Simulation summary

r2SCAN+rVV10 gives orthorhombic MgGeN2 a ΔHf of -0.8 eV per atom. r²SCAN gives the (101) surface of TaV3C (Pnma) a vacuum work function of 3.8 eV. r²SCAN predicts that TlAg7(P2O7)4 (P1) has an atomic volume of 13 Å³ per atom. r2SCAN, against HSE06's band edges gives the point defect Cu_i in alpha-SrAl2O4 a donor depth below Ec of 1.07 eV, a depth of the deepest CTL from the closest band edge of 1.54 eV and an acceptor level above the VBM of 4.88 eV. HSE06 gives Mg7TiV8O16 (P-1, no. 2) a calculated band gap Eg of 2.2 eV. the study of adsorption in HSE06 (starting from r2SCAN's structures) predicts that a (10-13) slab of LaPd2In (P63/mmc, no. 194) has an Ead of H using HSE06 of -0.53 eV, an Ead of S using HSE06 of -2.478 eV and a hydrogen adsorption energy minus sulfur adsorption energy with the HSE06 hybrid functional of 1.95 eV. HSE06 predicts that In2BiAs (P-4m2, no. 115) has a calculated band gap Eg of 0.0 eV. r²SCAN gives Cs12FeIr3F28 (Immm) a ΔHf of -2.6 eV per atom.